Calculated properties

Task: estimate the LDA result for orthorhombic tungsten ditelluride in Pmn21, orthorhombic.
Answer: DOS within ~0.4 eV of E_F 0.275 states/eV per atom

Task: estimate the optB88-vdW result for Sb(Te) in moncheite (platinum ditelluride) (dopant: Sb, 16.7%).
Answer: DOS within ~0.4 eV of E_F 0.308 states/eV per atom

Task: estimate the PBE result for Ni(Cu) in orthorhombic AgCuAl6 in Pmmm, orthorhombic (1 of 4 replaced) (remark: doubtful).
Answer: DOS within ~0.4 eV of E_F 0.324 states/eV per atom

Q: What does PBEsol give for Heusler CuAuZn2 in Fm-3m, cubic?
A: The DOS within ~0.4 eV of E_F is 0.248 states/eV per atom.

Q: What does PBE give for hexagonal Ti3Ni3BSi2 in P-62m, hexagonal?
A: The DOS within ~0.4 eV of E_F is 0.843 states/eV per atom.

Task: estimate the PBE result for In(Ge) (site 1 of 2) in rhombohedral CuGaGe2O6 in R3, rhombohedral (1 of 8 replaced).
Answer: DOS within ~0.4 eV of E_F 0.189 states/eV per atom

Q: What does LDA give for neutral Cu(i) in trigonal Cu2Al3 in P-3m1, trigonal (45-atom supercell)?
A: The DOS within ~0.4 eV of E_F is 0.262 states/eV per atom.

Task: estimate the PBEsol result for hexagonal titanium nitride in P63/mmc, hexagonal.
Answer: DOS within ~0.4 eV of E_F 0.362 states/eV per atom

Q: What does PW91 give for Zr(Ti) (3-fold site) in 312 MAX phase Ti3C2Ge (dopant: Zr, 16.7%)?
A: The DOS within ~0.4 eV of E_F is 0.313 states/eV per atom.

Q: What does PBE give for cubic YCu in Pm-3m, cubic?
A: The DOS within ~0.4 eV of E_F is 0.702 states/eV per atom.

Q: What does RPBE give for W in Im-3m?
A: The DOS within ~0.4 eV of E_F is 0.474 states/eV per atom.

Task: estimate the PBEsol result for Re4As6S3 in R3m (remark: doubtful).
Answer: DOS within ~0.4 eV of E_F 0.097 states/eV per atom

Task: estimate the r²SCAN+rVV10 result for Mn substituting for Ru in RuRhAl2 in P4/mmm (12.5% Mn).
Answer: DOS within ~0.4 eV of E_F 0.277 states/eV per atom, spin polarisation near the Fermi level -2.35 %, net spin magnetization integrated over the cell 3.602 μB and largest on-site spin moment 3.325 μB

Task: estimate the LDA result for Sb(Se) in hexagonal ZrSeTe in P-6m2, hexagonal (1 of 8 replaced).
Answer: DOS within ~0.4 eV of E_F 0.515 states/eV per atom

Q: What does LDA give for Bi substituting for Te (site 2 of 2) in Sn2SSeTe2 in P3m1 (25% Bi)?
A: The DOS within ~0.4 eV of E_F is 0.421 states/eV per atom.

Q: What does PBE+D3(BJ) give for Cd substituting for In in InGa3Te4 in P3m1 (1 in 4) (remark: doubtful)?
A: The DOS within ~0.4 eV of E_F is 0.119 states/eV per atom.

Task: estimate the r2SCAN result for Ag substituting for Au in Mg5Au in R32 (1 in 4) (remark: doubtful).
Answer: DOS within ~0.4 eV of E_F 0.313 states/eV per atom

Q: What does PBEsol give for neutral Vac(N) (next to 2 Hf and 4 Ti) in orthorhombic HfTiN in Cmmm, orthorhombic (24-atom supercell)?
A: The DOS within ~0.4 eV of E_F is 0.575 states/eV per atom.

Q: What does AM05 give for monoclinic GeC3Si6 in Cm, monoclinic?
A: The DOS within ~0.4 eV of E_F is 0.127 states/eV per atom.

Q: What does r2SCAN give for neutral B(i) in tetragonal Ti2ReB2 in P4/mbm, tetragonal (30-atom supercell)?
A: The DOS within ~0.4 eV of E_F is 0.271 states/eV per atom.

Q: What does LDA give for C(B) in AlB2-type vanadium diboride (1 of 16 replaced)?
A: The DOS within ~0.4 eV of E_F is 0.417 states/eV per atom.

Task: estimate the PBEsol result for a neutral H interstitial in rock-salt InN in Fm-3m (32-atom cell).
Answer: DOS within ~0.4 eV of E_F 0.053 states/eV per atom

Q: What does PBE give for Sn substituting for In (next to 2 N) in In4P2NSb in Pmm2 (12.5% Sn)?
A: The DOS within ~0.4 eV of E_F is 0.179 states/eV per atom.

Task: estimate the PBEsol result for neutral Vac(Al) in hcp aluminum in P63/mmc, hexagonal (48-atom supercell) (remark: doubtful).
Answer: DOS within ~0.4 eV of E_F 0.433 states/eV per atom